Cu [Fm-3m], Al-Mn pair (Al on Cu's site and Mn on Cu's site), 108-site supercell, 3.56 Å apart, on lattice sites 3.57 Å apart, sharing 4 host neighbours by r²SCAN (remark: this method missed its lab check on indium's pairs in Cu and Ag) -> Eb (positive if bound) 0.022 eV
polar orthorhombic (Pca21) ZrO2 with In on 6.25% of the cation sites and compensating vacancies on 1.56% of the O sites, (001) film at 0% biaxial strain, one quasi-random Zr30In2O63 cell, single domain, axis 1 the long one and 3 along the polarization as counted from fluorite by GGA-PBEsol (remark: not checked against measurements) -> elastic stiffness constant C44 76 GPa, elastic stiffness constant C55 75 GPa, elastic stiffness constant C66 106 GPa
clean W(100) surface, one impact of a neutral 8 eV He atom, projectile launched perpendicular to the surface, aimed to miss top-layer tungsten by 0.93 Å and tungsten 1.5 Å deep by 1.44 Å, 0 K substrate, depths taken from the highest host atom, negative above it by r²SCAN molecular dynamics (remark: one trajectory, not a mean) -> projectile KE after 19.6 fs 5.65 eV, projectile KE after 23.6 fs 4.89 eV, projectile KE after 32 fs 6.63 eV, projectile KE after 39.1 fs 7.28 eV, projectile KE after 42.5 fs 7.44 eV, projectile KE after 49.4 fs 7.58 eV
freestanding (101)-oriented ZrO2 thin film 8 cation layers thick, cut from the ferroelectric orthorhombic Pca2_1 phase, c as the polar axis, uptake of 4 H2O per surface plus transfer of 1 H⁺ from the positive to the negative surface, cell area 37 Å² by r²SCAN+rVV10 (remark: not checked against measurements) -> effective coordination number in cation layer 7, counted from the positively polarized surface 6.7, effective coordination number in cation layer 8, counted from the positively polarized surface 6.6
gas-phase dissociation IrCp(NH3)⁺ → Ir(NH3)⁺ + Cp by ωB97M-V//ωB97X-D3(BJ) (remark: not checked against measurements) -> dissociation energy D_0 4.59 eV
step TiF* + H* → Ti* + HF* on the N/Ti-terminated TiN(100) surface by harmonic transition-state theory on optB88-vdW//rev-vdW-DF2 (remark: the same calculation in rev-vdW-DF2 missed its lab check on barriers; a structure isn't fully relaxed; freeing the products takes more than this barrier; a reactant or product has no intact minimum) -> log10 k_fwd (s⁻¹ per site, unit coverages) at 200 °C -10.4, log10 k_fwd (s⁻¹ per site, unit coverages) at 300 °C -6.3, log10 k_fwd (s⁻¹ per site, unit coverages) at 400 °C -3.4
gaseous Ti(NH2)(NMe2)2, name: amidobis(dimethylamido)titanium by ωB97X-D3(BJ) -> shortest central atom–ligand distance d(Ti–N) 1.906 Å, largest Ti–N separation between centre and ligand 1.928 Å, smallest nitrogen–titanium–nitrogen angle 119 degrees, largest nitrogen–titanium–nitrogen bond angle 121 degrees
zb-GaN:Sb with Sb on 25% of cation sites, fully relaxed, single Ga36Sb12N48 SQS by r²SCAN+rVV10 (remark: not checked against measurements) -> cell parameter a 4.657 Å
InGaZnO4 in the amorphous state, Zn atom (bonded to 4 O; 2.31 Å from the defect) at interstitial H (charge -1; as a hydroxyl; nearest metals Zn at 2.3 Å, Ga at 2.3 Å, Ga at 2.5 Å, Ga at 2.6 Å and Zn at 2.9 Å) by r²SCAN (remark: such values missed their lab check; a learned potential made the glass; it may ionize in a larger cell; metals trap two of the electrons, and in HSE06 such forms are almost never as stable as charge +1) -> nuclear quadrupole coupling constant C_Q of ⁶⁷Zn -15.7 MHz, asymmetry parameter of the nuclear quadrupole interaction 0.16
clean Ru(0001) surface, reaction [C6H17N2Si]* + MoO2Cl2 → Cl* + [C6H17N2Si]MoO2Cl* at a full inhibitor layer of bis(dimethylamino)dimethylsilane (bound by SiMe2(NMe2)2 → SiC6H17N2* + ½ H2; 1.9 per nm²), supercell area of 1.57 nm² by optB88-vdW//r²SCAN+rVV10 (remark: not checked against measurements; from a constrained structure, not a true saddle; the adsorbed precursor is ionized, so this holds only at about one per cell) -> activation energy from the adsorbed state 1.12 eV
bare Si(100), with buckled dimers (p(2×2)), surface Si atom (bonded to 3 Si, and to F of the adsorbate; 0.3 Å below the adsorbate-free surface's top heavy atom) beside reacted SiF4 (split into F3Si (on Si) and F (on Si)), coverage 0.85 per nm² by r²SCAN on r²SCAN+rVV10 geometries (remark: other products may be lower) -> ground-state partial charge on Si from Bader analysis 0.75 e, net Bader charge of the core-ionized silicon atom, core-hole charge included -0.20 e
amorphous Al2O3 with 7.2 OH/nm², inhibitor layer of bis(dimethylamino)dimethylsilane (bound by SiMe2(NMe2)2 + H* → SiC4H12N* + C2H7N), supercell area of 1.11 nm² by ωB97M-V//r²SCAN+rVV10 (remark: r2SCAN+rVV10 missed its lab check on layers' densities and losses; one patch of a glass that a learned potential made; the slab has a lower form) -> incremental reaction energy per molecule from 0 to 0.9 molecules per nm² -1.37 eV
reaction Rh(Me-amd)(CO)* → Rh(Me-amd)* + CO* on Si-terminated MnP-type RhSi(011) (axes b < a < c), Me-amd: N,N'-dimethylacetamidinate by r²SCAN+rVV10//rev-vdW-DF2 (remark: this method puts whole depositions too far uphill) -> surface reaction energy ΔE, each adsorbate in its own cell 0.67 eV
initially clean Ge(100)-p(2×2) with buckled dimers after adsorption of 18.8 O atoms per nm², removal of one surface atom as Ge(g), cell area 1.28 nm² by rev-vdW-DF2//r²SCAN+rVV10 (remark: not checked against measurements; a rebuilt layer, which a real surface needn't reach; an upper bound) -> lowest-energy removal cost among the sites examined, any ligands taken off the surface 4.29 eV
HfO2 (Pca2₁) doped with Si at 6.25% of the cation sublattice, -1% biaxial strain relative to the polar phase's (111) plane, lowest-energy orientation for this phase, one Hf30Si2O64 SQS cell by DFT-LDA (remark: not checked against measurements) -> shortest lattice parameter of the pseudocubic cell 4.927 Å, intermediate pseudocubic lattice constant 4.959 Å, pseudocubic long-axis length 5.205 Å
t-phase Hf0.5Zr0.5O2 (space group P42/nmc) with 6.25 cation% Si, 0% biaxial strain relative to the polar phase's (111) plane, lowest-energy orientation for this phase, one Hf15Zr15Si2O64 SQS cell by r²SCAN+rVV10 (remark: the tetragonal cell is distorted, and is tetragonal only on average) -> effective coordination number of Si 4.0, average bond length lav of Si 1.674 Å, effective coordination number of Hf 6.2, average bond length lav of Hf 2.113 Å, effective coordination number of Zr 6.5, average bond length lav of Zr 2.142 Å